Simulation summary

Measurements on InSb (zincblende, F-43m) find a formation enthalpy of -30.5 kJ/mol (300 K). According to DFT (PBE), wurtzite InSb has a ΔHf of -0.12 eV atom⁻¹.